First-principles data

rev-vdW-DF2 run on RuZn3 (space group I4/mmm) finished: minimum Ru-Zn distance = 2.615 Å, minimum Zn-Zn distance = 2.655 Å